Simulation summary

[r²SCAN+U+rVV10] Mn2CdBr6 (P-31m): B/G ratio = 1.96, vl = 2.79 km s⁻¹, shear sound velocity = 1.53 km s⁻¹, mean sound speed = 1.71 km s⁻¹, θD = 169 K, minimum phonon thermal conductivity = 0.36 W m-1 K-1
[DFT-r2SCAN] ZnBa2Si (Amm2): Ba 5p orbital occupancy per atom = 6.0, centroid of the occupied Ba 5p PDOS (EF = 0) = -14.02 eV, Zn 3d orbital occupancy per atom = 10, centroid of the occupied Zn 3d PDOS (EF = 0) = -7.17 eV, Si 3p orbital occupancy per atom = 4.3, centroid of the occupied Si 3p PDOS (EF = 0) = -1.35 eV
[r²SCAN+rVV10] C17H12ClNO (P-1): shear elastic modulus = 4.3 GPa, E = 11.6 GPa, Poisson's ratio = 0.34, density = 1.47 g/cc, bulk modulus −V(∂P/∂V) = 10.9 GPa, elastic anisotropy (universal index) = 5.3
[r²SCAN+U] Mn2Ba2O5 (Pbam): mean Mn spin magnetic moment including the spin polarization it induces = 4 Bohr magnetons